First-principles data

Compound	Symmetry	Case	Functional	Result
La$_{3}$Y$_{3}$InGa$_{2}$Ge$_{3}$	#5	-	r²SCAN	density of states within about 0.4 eV of the Fermi energy 0.673 states/eV per atom; Γ-point frequency of the computational cell's topmost phonon branch 184.9 1/cm; enthalpy of mixing ΔH$_{mix}$ from the Amm2 end members LaYGaGe and LaYInGe 5.450 meV per atom
Ir$_{4}$Sb$_{3}$AsTe$_{4}$	#8	-	r²SCAN	density of states within about 0.4 eV of the Fermi energy 0.058 states/eV per atom; arithmetic mean of the Voigt and Reuss shear moduli 78.23 GPa; Young's modulus (Voigt–Reuss–Hill average) 195.5 GPa; Γ-point frequency of the computational cell's topmost phonon branch 236.2 1/cm; enthalpy of mixing ΔH$_{mix}$ from the Pmn21 end members IrAsTe and IrSbTe 15.60 meV per atom; VRH Poisson's ratio 0.250
intermetallic TaIr$_{2}$	#10	-	HSE	density of states within about 0.4 eV of the Fermi energy 0.322 states/eV per atom
intermetallic In$_{4}$Sn	#12	-	GGA-PBEsol	density of states within about 0.4 eV of the Fermi energy 0.462 states/eV per atom
magnesium cadmium germanide (Mg$_{3}$CdGe$_{8}$)	#166	-	r²SCAN	density of states within about 0.4 eV of the Fermi energy 0.204 states/eV per atom; Γ-point frequency of the computational cell's topmost phonon branch 270.4 1/cm; enthalpy of mixing ΔH$_{mix}$ from the R$\bar{3}$m end members MgGe$_{2}$ and CdGe$_{2}$ 7.661 meV per atom
Y6NbO12	R-3	-	HISS	density of states within about 0.4 eV of the Fermi energy 0.415 states/eV per atom
intermetallic NbNi$_{3}$	#69	-	LDA	density of states within about 0.4 eV of the Fermi energy 0.484 states/eV per atom
intermetallic MnCo$_{2}$In$_{3}$	#123	-	r²SCAN	density of states within about 0.4 eV of the Fermi energy 0.723 states/eV per atom; spin polarization near E$_{F}$ -52.71 %; maximum atom-resolved spin moment 3.887 μB
intermetallic ScPdAg	#42	-	LDA	density of states within about 0.4 eV of the Fermi energy 0.552 states/eV per atom
intermetallic EuNiZnAl$_{2}$	#42	-	WC	density of states within about 0.4 eV of the Fermi energy 1.662 states/eV per atom; spin polarization near E$_{F}$ 64.09 %; maximum atom-resolved spin moment 6.593 μB
intermetallic V$_{4}$Fe$_{3}$Co$_{3}$Al$_{2}$	#139	-	AM05	density of states within about 0.4 eV of the Fermi energy 1.077 states/eV per atom; spin polarization near E$_{F}$ 24.07 %; maximum atom-resolved spin moment 1.222 μB
Mo$_{3}$SnS$_{7}$Te	#156	+1% uniaxial strain along [1-100]	optB88-vdW	density of states within about 0.4 eV of the Fermi energy 0.100 states/eV per atom